Compound & Space group & Functional & Remark & Result & experiment \\
\hline
Zr2Pd3Cu2 & No. 12 & DFT (r2SCAN) & - & interband ε2 averaged over 800–2500 nm 31 & - \\
Mg8Pd2In & No. 12 & DFT (r2SCAN) & - & abs. cross section per particle volume (small sphere in water, 400–700 nm) 11 μm²/μm³; abs. cross section per particle volume (small sphere in water, 700–1350 nm) 2.1 μm²/μm³ & - \\
CuNi2(SeO3)2Cl2 & C2/m & r²SCAN+U+rVV10 shifted to the HSE06 gap & - & direct optical absorption onset E_onset at 1 μm⁻¹ 3.97 eV; theoretical energy difference ΔE (absorption onset minus band gap) 0.44 eV; direct optical absorption onset E_onset at 10 μm⁻¹ 4.20 eV; direct contribution to the absorption coefficient at 589 nm 0.00 per μm; ideal PCE at 0.5 μm absorber thickness (direct transitions only) 0.1 % & - \\
Tl2In3Br5 & No. 12 & r²SCAN+rVV10 shifted to the HSE06 gap & - & n∞ 2.36; electronic contribution to the dielectric constant 5.58; refractive index at 589 nm 2.68; long-wavelength Δn 0.004; optical birefringence at 589 nm 0.011; direct optical absorption onset E_onset at 1 μm⁻¹ 1.97 eV & - \\
CsCu2Cl3 & No. 63 & r²SCAN+rVV10 & - & hole effective mass along c 7.2 m_0; hole effective mass along [100] 25 m_0; mh* (∥ b) 44 m_0 & - \\
Li2DyNpO6 & R-3 & r²SCAN shifted to the HSE06 gap & 4f levels left out & direct optical absorption onset E_onset at 1 μm⁻¹ 3.16 eV; theoretical energy difference ΔE (absorption onset minus band gap) 0.03 eV; direct optical absorption onset E_onset at 10 μm⁻¹ 4.14 eV; direct contribution to the absorption coefficient at 589 nm 0.00 per μm; ideal PCE at 0.5 μm absorber thickness (direct transitions only) 2.6 % & - \\
Cs3Br2F & Cmcm & r²SCAN+rVV10 & - & theoretical Eg^dir 4.37 eV & - \\
NbCoNi2 & No. 123 & DFT (r2SCAN) & - & mean atoms-in-molecules (AIM) charge on Nb 1.24 e; mean atoms-in-molecules (AIM) charge on Co -0.40 e; mean atoms-in-molecules (AIM) charge on Ni -0.42 e & - \\
K2TiSi6O15 & No. 4 & r²SCAN shifted to the HSE06 gap & - & refractive index at 589 nm in a direction 5° from the a axis 1.61; real part of the refractive index for E ∥ b at 589 nm 1.62; refractive index at 589 nm nearly normal to the ab plane 1.63 & K2TiSi6O15 (davanite, P-1): refractive index 1.668 (at 589 nm, greatest principal value) \\
K2Cr2TiTe6 & No. 12 & r²SCAN+rVV10 & - & mean atoms-in-molecules (AIM) charge on K 0.79 e; mean atoms-in-molecules (AIM) charge on Cr 1.04 e; mean atoms-in-molecules (AIM) charge on Ti 1.57 e; mean atoms-in-molecules (AIM) charge on Te -0.87 e & - \\
Ba4Rh & No. 64 & r²SCAN+rVV10 & - & product of resistivity and electron mean free path along the least favourable axis 54.2 ×10⁻¹⁶ Ω m²; current spin polarization -14 % & - \\
Ba2PdBr6 & No. 14 & r²SCAN+rVV10 & - & conduction-band effective mass 9.90 m_0 & - \\